Within ωB97M-V//ωB97X-D3(BJ), gaseous SiH2(PH3) (name: dihydrido(phosphine)silicon) is found to have a Si(3p) character of the attached electron's orbital after anion fragmentation of 93 %, a P(3p) character of the attached electron's orbital after anion fragmentation of 5 % and an rms radius of the added electron's orbital after fragmentation of the anion of 2.2 Å.